Simulation summary

compound & space group & case & theory & remark & result \\
\hline
In-Ga-Bi compound InGa$_4$Bi & - & thin (11$\bar{2}$0)-oriented layer, about 7 Å thick, with Sn for the outermost Ga & DFT (LDA) & doubtful & density of states within about 0.2 eV of the Fermi level 0.548 states/eV per atom \\
hcp Ru & - & - & DFT-r2SCAN & - & density of states within about 0.2 eV of the Fermi level 0.781 states/eV per atom; mean Fermi velocity 6.707 10⁵ m/s \\
La2NTe & P4/nmm & (001) surface, 9.3 Å film & DFT-HSE06 & - & density of states within about 0.2 eV of the Fermi level 0.366 states/eV per atom \\
Mg-Hf-Ag compound Mg$_4$HfAg$_5$ & P4/mmm & (101) surface plane, 9.4 Å film & DFT-HSE06 & - & density of states within about 0.2 eV of the Fermi level 0.387 states/eV per atom \\
Ca2Pd2Ag & Immm & (100) surface, 6.7 Å film & HSE12s+SOC & - & density of states within about 0.2 eV of the Fermi level 0.412 states/eV per atom \\
Mo-Pt compound MoPt$_5$ & - & thin (010)-oriented layer, about 12 Å thick & DFT-r2SCAN & - & density of states within about 0.2 eV of the Fermi level 1.212 states/eV per atom \\
Fe4B3 & C2/c & (001) surface, 3.7 Å film & DFT-PBEsol & - & density of states within about 0.2 eV of the Fermi level 0.840 states/eV per atom; spin polarisation near the Fermi level -37.05 %; largest spin moment on one atom 2.223 μB \\
Hf3Ru2Ni & P4/mmm & (110) surface, 9.0 Å film & DFT-PBEsol & - & density of states within about 0.2 eV of the Fermi level 0.811 states/eV per atom \\
Ca-Pt-Pd compound Ca$_2$PtPd & Fm$\bar{3}$m & (110) surface plane, 4.9 Å film & r2SCAN+SOC & - & density of states within about 0.2 eV of the Fermi level 0.381 states/eV per atom \\
Mo-Ir compound MoIr$_8$ & I4/mmm & (100) surface plane, 4.1 Å film & DFT-r2SCAN & - & density of states within about 0.2 eV of the Fermi level 1.082 states/eV per atom \\
InSn2 & I4/mmm & (001) surface, 22.1 Å film & r2SCAN+rVV10+SOC & - & density of states within about 0.2 eV of the Fermi level 0.503 states/eV per atom \\
vanadium molybdenum arsenide VMoAs$_4$ & Cm & (010) surface plane, 8.2 Å film & DFT (LDA) & - & density of states within about 0.2 eV of the Fermi level 0.458 states/eV per atom \\
Sc2Mn2CSi2 & I4/mmm & (100) surface, 9.4 Å film & DFT-PBEsol & - & density of states within about 0.2 eV of the Fermi level 0.804 states/eV per atom; spin polarisation near the Fermi level -6.14 %; largest spin moment on one atom 1.455 μB \\
MnSeF & P3m1 & two-dimensional structure, 2 layers & LDA+U & - & density of states within about 0.2 eV of the Fermi level 0.393 states/eV per atom; spin polarisation near the Fermi level 60.09 %; largest spin moment on one atom 4.303 μB \\
zirconium titanium molybdenum selenide Zr$_2$TiMoSe$_8$ & C2/m & two-dimensional structure, 2 layers & DFT (LDA) & - & density of states within about 0.2 eV of the Fermi level 0.535 states/eV per atom \\
Ag-Zn-Ga compound AgZn$_2$Ga & R3m & - & DFT-HSE06 & - & density of states within about 0.2 eV of the Fermi level 0.247 states/eV per atom; mean Fermi velocity 10.92 10⁵ m/s \\
YSc2Ir3 & P4/mmm & (110) surface, 4.6 Å film & DFT-r2SCAN & doubtful & density of states within about 0.2 eV of the Fermi level 0.349 states/eV per atom \\
(110) W$_2$MoGe$_2$Si$_4$ surface & I4mm & 4.6 Å film & rev-vdW-DF2 & - & density of states within about 0.2 eV of the Fermi level 0.731 states/eV per atom \\
Pd7Ni5 & - & (100) film, about 11 Å thick & DFT-HSE06 & - & density of states within about 0.2 eV of the Fermi level 0.317 states/eV per atom; spin polarisation near the Fermi level -29.38 %; largest spin moment on one atom 1.423 μB \\
Hf5NbRu6 & Immm & (001) surface, 6.8 Å film & DFT-HSE06 & - & density of states within about 0.2 eV of the Fermi level 0.514 states/eV per atom \\
Ba-Ni-Cu compound Ba$_2$NiCu & R3m & (11$\bar{2}$0) surface plane, 4.3 Å film & DFT-r2SCAN & - & density of states within about 0.2 eV of the Fermi level 0.961 states/eV per atom \\
Nb2Te3 & C2/m & (100) surface, 6.2 Å film & v2-sregTM & - & density of states within about 0.2 eV of the Fermi level 0.530 states/eV per atom \\
Ir-Cu-Zn-Ga compound IrCuZnGa & - & thin (100)-oriented layer, about 10 Å thick, with Ag for the outermost Cu & DFT (LDA) & doubtful & density of states within about 0.2 eV of the Fermi level 0.395 states/eV per atom \\
strontium ruthenium germanide SrRuGe$_3$ & I4mm & (100) surface plane, 6.6 Å film & vdW-DF-cx & - & density of states within about 0.2 eV of the Fermi level 0.608 states/eV per atom \\